crystal & symmetry & system & theory & remark & result \\
\hline
Se1 Si2 & - & atomically thin sheet & SCAN & - & electron affinity 4.67 eV \\
Hg1 S3 Zn2 & - & (112̄0)-oriented slab, roughly 8 angstroms thick, using the ordered phase's crystallographic axes, outermost sulfur atoms replaced by tellurium & TASK & - & electron affinity 3.14 eV \\
tetragonal Ge1 Hf1 V1 (001) & P4/nmm & slab thickness = 21.6 Å & LDA & doubtful: it includes the strain energy of another functional's geometry & surface formation energy 2.45 J/m^2 \\
tetragonal Sb1 Sc4 Te3 (100) & I4/mmm & slab thickness = 14.5 Å & LDA & - & electron work function 3.80 eV \\
monoclinic Cl4 F2 Mo1 Na2 & C2/m & - & r²SCAN & - & density ρ 2.916 g/cm3; mean NN distance 2.226 Å; lattice constant a 5.788 Å; unit-cell edge length b 11.65 Å; cell parameter along the c axis 5.567 Å; β (conventional cell) 102.7 degrees \\
Sr2AuIn7 & P4mm & neutral N interstitial, 30-atom cell, from the pure elements & PET-MAD-S 1.6 (machine-learned potential) & - & ΔEf 0.49 eV \\
MgZnIn & P-6m2 & (11-20) surface, 13.9 Å film & rVV10 & - & electron work function 4.19 eV \\
triclinic Ga1 Sb1 Te3 & P1̄ & neutral antisite Sb on the Te sublattice (site 2 of 3), 30 atoms per supercell & vdW-DF3-opt2 & - & calculated gap between the highest occupied and lowest unoccupied levels 0.000 eV \\
tetragonal Ag5 O4 P1 Se1 & P4/nmm & Sn replacing P, sublattice concentration 1/4 & PET-OMAD-S (machine-learned potential) & - & substitution energy 4.65 eV \\
trigonal La3 S1 Sb2 (101̄0) & P3̄m1 & slab thickness = 7.7 Å & r²SCAN & - & mean NN distance 2.970 Å; slab thickness between the outermost nuclei 6.432 Å; min. internuclear distance 2.771 Å \\
Mg4ZrZn5 & P4/mmm & - & r2SCAN+D3(BJ) & doubtful & electronic density of states near the Fermi level (within about 0.2 eV) 0.302 states/eV per atom \\
orthorhombic Al1 Ca1 Ga2 (001) & Pnma & slab thickness = 5.6 Å & WC & - & calculated energy band gap 0.00 eV \\
tetragonal Cs4 O4 Pt1 & I4/m & - & GGA-PBEsol & - & C33 43.32 GPa; C44 3.58 GPa; ν_VRH 0.352; longitudinal wave velocity of the polycrystalline aggregate 2.330 km s⁻¹; transverse sound velocity vt of the polycrystalline aggregate 1.113 km s⁻¹; Debye temperature from elastic constants 129.9 K \\
monoclinic Ba1 Cs2 I4 & C2/m & - & TASK & - & hole eff. mass (directional harmonic avg.) 1.201 m0 \\
CuIrS2 & R-3m & (11-20) surface, 10.7 Å film & HSE12s & - & calculated minimum direct energy gap 1.324 eV \\
tetragonal B2 Mg2 Rh5 V1 & P4/mbm & Ti replacing vanadium, sublattice concentration 1/4 & r²SCAN & - & lattice constant a 9.373 Å; cell parameter along the c axis 2.905 Å; mean distance between the dopant and its 10 nearest neighbours 2.644 Å; ΔV_atom/V_atom 0.405 % \\